Relaxed structures from a DFT study of these cases:
- tris(tert-butoxy)(hydroxy)silane adsorbed on a full inhibitor layer of (dimethylamino)trimethylsilane (bound by SiMe3(NMe2) + H* → SiC3H9* + C2H7N; 0.7 per nm²) on methylated amorphous SiO2 (a model of SiOCH), with 2.8 Si-CH3 and 1.4 OH per nm²
- the reaction OH* + Si(OH)(OtBu)3 → C12H27O4Si* + H2O (Si(OH)(OtBu)3 = tris(tert-butoxy)(hydroxy)silane) at a full inhibitor layer of (dimethylamino)trimethylsilane (bound by SiMe3(NMe2) + H* → SiC3H9* + C2H7N; 0.7 per nm²) on methylated amorphous SiO2 (a model of SiOCH), with 2.8 Si-CH3 and 1.4 OH per nm²
- the reaction O-H* + Si(OH)(OtBu)3 → O-Si(OH)(OtBu)2* + tBuOH (Si(OH)(OtBu)3 = tris(tert-butoxy)(hydroxy)silane) at a full inhibitor layer of (dimethylamino)trimethylsilane (bound by SiMe3(NMe2) + H* → SiC3H9* + C2H7N; 0.7 per nm²) on methylated amorphous SiO2 (a model of SiOCH), with 2.8 Si-CH3 and 1.4 OH per nm²
- the reaction O-[C3H9Si]* + Si(OH)(OtBu)3 → O-Si(OtBu)3* + [C3H9Si]OH (Si(OH)(OtBu)3 = tris(tert-butoxy)(hydroxy)silane) at a full inhibitor layer of (dimethylamino)trimethylsilane (bound by SiMe3(NMe2) + H* → SiC3H9* + C2H7N; 0.7 per nm²) on methylated amorphous SiO2 (a model of SiOCH), with 2.8 Si-CH3 and 1.4 OH per nm²

They can include metastable forms and reference structures, such as a clean host or a free molecule. Learned potentials proposed many of the starting structures, and made any amorphous part.

A slab (C16H46O59Si30), relaxed in r2SCAN+rVV10 with the first 34 atoms held:
151
Lattice="12.0481 0 0 -0.1842 12.0409 0 0 0 30" pbc="T T F"
H 6.495 8.504 6
H 1.397 2.37 6.221
H 5.891 4.253 6.189
H 11.44 11.547 6.235
O 0.269 11.591 6.618
O 0.771 2.226 6.933
O 8.161 3.645 7.092
H 10.633 4.226 7.212
Si 6.606 3.958 7.436
Si 6.571 8.685 7.449
Si 0.771 0.764 7.654
O 7.192 10.182 7.744
H 2.94 4.14 7.884
Si 9.444 3.98 8.027
O 5.941 2.668 8.148
O 7.549 7.546 8.092
O 5.076 8.57 8.086
O 2.237 0.405 8.21
O 6.488 5.182 8.481
O 9.145 0.083 8.704
O 11.695 0.874 8.784
O 9.067 5.368 8.81
O 3.884 10.753 8.875
O 9.703 2.679 8.951
Si 7.654 6.183 8.968
Si 7.948 10.878 9.001
Si 3.326 0.06 9.346
Si 10.2 1.178 9.301
Si 4.285 9.267 9.312
O 8.806 9.659 9.647
O 2.968 8.441 9.835
O 6.863 11.426 10.101
O 5.329 9.28 10.562
O 2.308 11.819 10.685
Si 3.017 4.298 9.331
O 3.02 5.893 9.46
O 4.474 1.163 9.662
Si 5.368 2.513 9.669
O 4.383 3.742 9.992
O 1.8 3.608 10.155
O 7.307 6.465 10.516
Si 2.852 7.021 10.574
O 6.542 2.625 10.803
O 10.325 1.087 10.906
Si 9.196 9.485 11.216
O 1.407 6.785 11.276
O 10.668 10.047 11.489
O 11.732 3.248 11.556
O 4.137 7.027 11.578
Si 1.303 3.316 11.671
O 9.02 7.969 11.722
Si 7.087 11.469 11.713
Si 10.47 2.323 11.943
O 9.046 3.151 11.881
Si 4.969 8.396 11.914
Si 7.58 2.411 12.034
Si 7.675 7.091 11.952
Si 2.005 0.298 12.13
O 7.934 0.845 12.065
O 8.162 10.346 12.099
O 1.984 1.933 12.212
O 0.308 11.855 12.336
O 6.408 7.963 12.517
O 1.682 4.577 12.65
Si 1.148 6.124 12.741
O 5.848 11.276 12.732
Si 11.426 10.629 12.79
O 3.975 9.24 12.865
O 7.994 5.959 13.034
O 2.734 11.605 13.249
O 11.682 6.135 13.329
O 0.278 9.38 13.279
O 10.759 1.818 13.439
O 7.061 2.762 13.529
O 1.918 7.176 13.729
H 9.212 3.888 13.766
Si 3.352 10.273 13.949
O 10.4 11.254 13.899
Si 1.127 8.488 14.332
Si 5.952 11.255 14.397
Si 10.308 0.708 14.531
O 9.141 4.279 14.647
Si 8.485 5.776 14.578
H 7.047 9.125 14.679
H 8.264 10.394 14.712
O 8.755 1.018 14.843
O 6.203 0.736 14.918
Si 7.359 1.872 14.903
Si 11.286 6.492 14.908
O 9.696 6.816 14.942
O 2.263 9.496 14.877
O 4.524 10.711 14.942
C 7.258 10.136 15.031
H 1.806 0.994 15.117
H 2.888 2.39 15.175
H 1.145 2.609 15.409
H 6.2 5.538 15.434
O 0.042 7.865 15.356
C 1.989 1.948 15.612
C 7.094 6.085 15.736
H 6.855 7.151 15.728
O 11.194 0.85 15.851
H 11.333 4.222 15.898
H 0.874 5.019 15.909
C 11.848 5.169 16.046
H 7.221 10.136 16.122
H 10.158 9.972 16.345
C 7.187 2.788 16.48
H 6.335 3.469 16.462
H 8.088 3.336 16.743
H 7.345 5.81 16.762
H 0.578 10.43 16.788
H 4.296 1.268 16.949
H 3.055 11.899 16.861
C 2.186 1.727 17.105
H 11.696 5.483 17.08
H 6.994 2.038 17.25
C 3.385 0.821 17.35
Si 11.51 0.967 17.446
H 3.186 3.619 17.42
H 10.173 8.561 17.399
C 10.043 9.645 17.38
O 1.057 1.038 17.674
H 9.032 9.884 17.716
C 2.352 3.052 17.839
H 1.444 3.651 17.751
H 0.628 8.991 17.807
C 0.431 10.065 17.807
O 10.708 2.281 17.967
C 11.059 10.329 18.282
O 10.76 11.742 18.275
H 3.512 0.652 18.421
H 1.156 10.564 18.451
H 9.452 4.435 18.558
H 2.552 2.874 18.897
H 8.281 2.251 19.082
H 11.128 4.664 19.087
C 10.386 2.651 19.331
C 10.188 4.16 19.315
H 9.221 0.866 19.663
C 9.097 1.945 19.735
C 10.886 9.88 19.726
H 11.059 8.806 19.818
H 0.403 2.756 19.968
H 9.874 10.1 20.07
H 11.673 1.2 20.302
C 11.521 2.28 20.279
H 9.836 4.508 20.288
H 11.594 10.402 20.371
H 8.832 2.204 20.762
H 11.28 2.614 21.29
